At the PBEsol level, N diffusion along the coincidence interface of Ru(0001) with Al-terminated α-Al2O3(0001) (matched at 3:1 surface cells, rotated by 30°, Al2O3 strained by -1.6% and -1.6%) (remark: the same calculation in r2SCAN missed its lab check; an idealized interface; some host atoms leave their sites in the lowest form; the cell's two interfaces act on each other across the thin layer) shows an energy of the interstitial N above the most stable state of N there of 0.00 eV.
According to LAK on r2SCAN geometries, a Zn atom (bonded to 5 O at 2.03 to 2.15 Å) in amorphous mixed oxide of indium, gallium and zinc in the atomic proportions 4:1:1 (defect-free, quenched sample 7) (remark: such values missed their lab check; a learned potential made the glass) has a quadrupole coupling C_Q of ⁶⁷Zn of -18.7 MHz.
According to harmonic transition-state theory on rev-vdW-DF2, Si₃H₈* → SiH₃SiH₂* + SiH₃* on Si-terminated Mo₃Si(110) with 8.9 preadsorbed Si atoms/nm² (1.35 nm² cell) (remark: this method missed its lab check on clean surfaces' barriers) has a log10 of the forward rate constant in s⁻¹ (200 °C) of 3.7, a log10 of the forward rate constant in s⁻¹ (300 °C) of 5.1, a log10 of the forward rate constant in s⁻¹ (400 °C) of 6.1, a log10 of the backward rate constant in s⁻¹ (300 °C, per site at unit coverages) of -4.6 and a log10 of the reaction probability per collision from the gas (300 °C) of -6.3.
According to HSE06-D3(BJ)//r2SCAN+rVV10, the etch step (*Si)2(*SiH)SiH + HCl(g) → (*Si)2SiHCl + *SiH2 (HCl breaking the Si-Si dimer bond; biaxially strained by +2%) on Si(100)(2×1) with two H atoms per dimer (one on each Si) (1.23 nm² cell) (remark: r2SCAN+rVV10 missed its lab check on barriers) has an activation barrier (from the adsorbed state) of 1.51 eV and an overall barrier (largest rise from any state to a later one) of 1.51 eV.
According to rev-vdW-DF2//r2SCAN+rVV10, the removal of one surface atom as CCl4(g) on diamond(111), with one H on each top C atom, after replacing 13.7 H per nm² by Cl (0.88 nm² cell) (remark: not checked against measurements; an upper bound; its electronic state is in doubt; this coverage is unstable against its neighbours, or a lower structure was missed) has a removal energy (at the easiest site found, with any ligands taken from the surface) of 1.07 eV.
At the r2SCAN+rVV10 level, the band of the symmetric Hf-O stretch of O bonded to Hf and Zr (mixed with the Zr-O stretch of O bonded to Hf and Zr; antisymmetric Zr-O stretch of O bonded to Hf and three Zr; one mode per cell) at the reacting site after the step O-H* + O-HfCl3* → (O)2HfCl2* + HCl (earlier: HfCl4 binds at O-H and loses Cl as HCl) on hydroxylated monoclinic ZrO2(-111), with 4.5 bridging OH per nm² (1.3 nm² cell) (remark: the product may have lower forms) shows a mean length of the stretching bonds of 1.989 Å, a Cartesian force constant between the bond's two atoms (along the bond) of 12.0 eV/Å² and a share of the named motion in the band of 42 %.
According to HSE06, a Fe-for-La substitution in hexagonal lanthanum sesquioxide (space group P3̄m1) (charge +2, spin 7/2, about Cs symmetry, nucleus: O with 5 La at 2.64 to 2.78 Å and 3 O at 2.66 to 3.02 Å, 3.28 Å from the atom with the most spin, mean of 2 alike) has a net p spin on the atom (in its PAW sphere) of 0.660 electrons.
According to DD-r2SCAN, the complex formed by a N-for-O substitution and a N-for-O substitution in ordered Hf₀.₅Zr₀.₅O₂ (space group Pc) (an ordered alloy, in its lowest form at each charge) (remark: not checked against measurements) has a relaxation volume (charge +3, Fermi level at the valence band top) of 11.5 Å³ and a relaxation volume (charge +3, Fermi level at the conduction band bottom) of 18.0 Å³.
According to optB86b-vdW on r2SCAN geometries, a Mo interstitial in tantalum diboride (TaB₂) (space group P6/mmm) (remark: not checked against measurements; it pushes an atom of B off its site) has a solution energy (against bulk Mo) of 9.20 eV.
At the r2SCAN on r2SCAN+rVV10 geometries level, one triplet O2 molecule in amorphous Y2O3 (at one cell's lowest site, centred 1.37 Å from the nearest atom of the undisturbed glass, closest contact O to O 2.54 Å) (remark: not checked against measurements; a learned potential made the glass; bonds of the glass change; the search can miss sites where the gas takes an electron or reacts; counted from a lower form of the glass; the gas is partly an ion, which semilocal DFT favours; some of the gas's spin passes to the glass) shows a solution energy (from the free gas, negative if bound) of 0.42 eV.
According to r2SCAN+rVV10, wurtzite ZnO with Al on 12.5% of the cation sites and compensating vacancies on 6.25% of the cation sites (stress-free, one quasi-random Zn39Al6O48 cell, uniform polarization reversal through the layered hexagonal structure) (remark: not checked against measurements) has a switching barrier of 59.9 meV per formula unit and an energy of the reversed state relative to the start, with the dopants left in place of -2.9 meV per formula unit.
At the PBEsol on r2SCAN geometries level, K diffusion via vacancies in gold (Au) (space group Fm3̄m) (on Au's site, paired with a vacancy of Au) (remark: the same calculation in r2SCAN missed its lab check on differences between solutes) shows an activation energy of diffusion with equilibrium vacancies of 0.88 eV and an activation energy of diffusion at a fixed vacancy concentration of 0.22 eV.
At the harmonic transition-state theory on r2SCAN+rVV10//rev-vdW-DF2 level, the dissociation of Ru(CH₂CHCHCH₂)(CO)₃* into Ru(CO)₃* and CH₂CHCHCH₂* on the Ru(0001) surface precovered with CH₂CHCHCH₂ at 1.9 nm⁻² (1.59 nm² cell) (remark: the same calculation in rev-vdW-DF2 missed its lab check on clean surfaces' barriers; may be too fast, as any rise to the separated fragments isn't counted) shows a log10 of the reaction probability per collision from the gas (300 °C, if the layer doesn't block it) of 0.0.
According to r2SCAN+rVV10, an O atom (bonded to C; one of 5 alike) of intact adsorbed dicobalt hexacarbonyl tert-butylacetylene on fluorinated monoclinic HfO2(-111), with 18.3 F per nm² (coverage 0.76 per nm²) (remark: the surface is metastable, as it has a lower form; a bond of the surface opens) has a bond length O-C of 1.14 Å and a height above the adsorbate-free surface's top heavy atom of 1.6 Å.
According to LAK on r2SCAN geometries, an O atom (bonded to 4 In; 2.51 Å from the defect) at interstitial H (charge -1; as H on metal; nearest metals In at 1.9 Å, In at 2.2 Å, In at 2.7 Å, In at 2.8 Å and Ga at 2.9 Å) in amorphous mixed oxide of indium, gallium and zinc in the atomic proportions 3:2:1 (remark: such values missed their lab check; a learned potential made the glass; usually not the lowest form at this charge) has a quadrupole coupling C_Q of ¹⁷O of 2.51 MHz.
At the ωB97M-V/SMD//B3LYP-D4 with 12 explicit outer waters and a learned potential's vibrations level, the aqueous conversion of [Mg(C2H3O2)(OH)(H2O)4] (octahedral, singlet, ligand bound by 1 carboxyl O) to [Mg(C2H3O2)(OH)(H2O)3] (octahedral, singlet, ligand bound by 2 carboxyl O) (balanced by liquid water; ligand, in any protonation state: acetate) (remark: not checked against measurements; unsure by about 10 kJ/mol) shows a standard Gibbs energy change at 25 °C of 8.0 kJ/mol.